Calculated properties

crystal & case & theory & remark & result \\
\hline
bare Al(111) substrate & ordered monolayer of the carboxylic acid C7H5F9O2 (R-COOH → RCOO* + ½ H2, R = 1H,1H,2H,2H-perfluorohexyl), areal density 2.9 nm⁻², 1-molecule supercell & rev-vdW-DF2 & - & number of gauche dihedrals in the tail chains 0 per cell; mean number of surface anchoring bonds 2 per molecule; average O–Al bond length (molecule–surface) 1.92 Å \\
bare Ir(111) substrate & ordered monolayer of the carboxylic acid C13H26O2 (R-COOH → RCOO* + ½ H2, R = dodecyl), areal density 4.49 nm⁻², 2-molecule supercell & rev-vdW-DF2 & - & number of gauche dihedrals in the tail chains 0 per cell; mean number of surface anchoring bonds 2 per molecule; average O–Ir bond length (molecule–surface) 2.11 Å \\
bare Pt(111) substrate & ordered monolayer of the carboxylic acid C5H10O2 (R-COOH → RCOO* + ½ H2, R = butyl), areal density 4.28 nm⁻², 2-molecule supercell & rev-vdW-DF2 & - & number of gauche dihedrals in the tail chains 0 per cell; mean number of surface anchoring bonds 2 per molecule; average O–Pt bond length (molecule–surface) 2.11 Å \\
bare (110)-oriented RuAl surface & ordered monolayer of the alcohol C8H18O (R-OH → RO* + ½ H2, R = octyl), areal density 3.99 nm⁻², 1-molecule supercell & rev-vdW-DF2 & r2SCAN+rVV10's magnetism here may be an artefact & number of gauche dihedrals in the tail chains 0 per cell; mean number of surface anchoring bonds 3 per molecule; average O–Al bond length (molecule–surface) 2.00 Å; bond length between the molecule's anchoring O atom and the substrate Ru 2.35 Å \\
adsorbate-free α-Al2O3(0001) & ordered monolayer of the carboxylic acid C12H25NO2 (R-COOH → RCOO* + H*, R = 11-aminoundecyl, H* on a surface anion), areal density 5.11 nm⁻², 1-molecule supercell & rev-vdW-DF2 & - & number of gauche dihedrals in the tail chains 0 per cell; mean number of surface anchoring bonds 1 per molecule; bond length between the molecule's anchoring O atom and the substrate Al 1.79 Å \\
bare Rh(111) substrate & ordered monolayer of the sulfonic acid C18H38O3S (R-SO3H → RSO3* + ½ H2, R = octadecyl), areal density 3.22 nm⁻², 1-molecule supercell & rev-vdW-DF2 & - & number of gauche dihedrals in the tail chains 0 per cell; mean number of surface anchoring bonds 2 per molecule; average O–Rh bond length (molecule–surface) 2.11 Å \\
uncoated rutile-phase GeO2(110) & ordered monolayer of the amine C4H11N (R-NH2 → RNH2*, R = butyl), areal density 3.74 nm⁻², 2-molecule supercell & rev-vdW-DF2 & sensitive to the slab's thickness & number of gauche dihedrals in the tail chains 0 per cell; mean number of surface anchoring bonds 1 per molecule; average N–Ge bond length (molecule–surface) 2.12 Å \\
bare Co(0001) substrate & ordered monolayer of the alcohol C12H26O (R-OH → RO* + ½ H2, R = dodecyl), areal density 3.81 nm⁻², 1-molecule supercell & rev-vdW-DF2 & - & number of gauche dihedrals in the tail chains 0 per cell; mean number of surface anchoring bonds 3 per molecule; average O–Co bond length (molecule–surface) 1.99 Å \\
H–Si(110) (one H on each surface Si) & ordered monolayer of the alkene C20H40 (Si-H* + R-CH=CH2 → Si-CH2CH2R*, R = octadecyl), areal density 3.19 nm⁻², 2-molecule supercell & rev-vdW-DF2 & - & number of gauche dihedrals in the tail chains 0 per cell; mean number of surface anchoring bonds 1 per molecule; average C–Si bond length (molecule–surface) 1.92 Å \\
H-saturated diamond(111) with a single H bonded to each surface C atom & ordered monolayer of the alkene C12H7F17 (C-H* + R-CH=CH2 → C-CH2CH2R*, R = 1H,1H,2H,2H-perfluorodecyl), areal density 3.04 nm⁻², 1-molecule supercell & rev-vdW-DF2 & - & number of gauche dihedrals in the tail chains 0 per cell; mean number of surface anchoring bonds 1 per molecule; bond length from the molecule's C to the surface's C 1.60 Å \\
bare Mo(110) substrate & ordered monolayer of the sulfonic acid C10H5F17O3S (R-SO3H → RSO3* + ½ H2, R = 1H,1H,2H,2H-perfluorodecyl), areal density 3.58 nm⁻², 1-molecule supercell & rev-vdW-DF2 & - & number of gauche dihedrals in the tail chains 0 per cell; mean number of surface anchoring bonds 3 per molecule; average O–Mo bond length (molecule–surface) 2.27 Å \\
bare Au(111) substrate & ordered monolayer of the thiol C11H22S (R-SH → RS* + ½ H2, R = undec-10-enyl), areal density 4.58 nm⁻², 1-molecule supercell & rev-vdW-DF2 & without the metal adatoms that real thiolates bind; without the herringbone reconstruction & number of gauche dihedrals in the tail chains 0 per cell; mean number of surface anchoring bonds 2 per molecule; average S–Au bond length (molecule–surface) 2.49 Å \\